Calculations on the addition reaction MoO2Br2 + H2O → MoO(OH)2Br2 in the gas phase with PBE0-D3(BJ)//ωB97X-D3(BJ) (remark: not checked against measurements) yield an activation enthalpy at 298 K (from separated reactants, singlet path) of 67.3 kJ/mol.
With LAK on r²SCAN geometries, we obtain for an O atom (bonded to 1 In and 2 Zn; 3.89 Å from the defect) at interstitial H (charge -1; as a hydroxyl; nearest metals Zn at 2.5 Å, Ga at 2.6 Å, Zn at 2.6 Å, Zn at 2.6 Å and In at 2.7 Å) in amorphous In-Ga-Zn oxide (In:Ga:Zn = 3:1:2) (remark: such values missed their lab check; a learned potential made the glass; it may ionize in a larger cell; metals trap two of the electrons, and in HSE06 such forms are almost never as stable as charge +1; includes a lasting rearrangement of the glass) a quadrupole coupling C_Q of ¹⁷O of 3.98 MHz.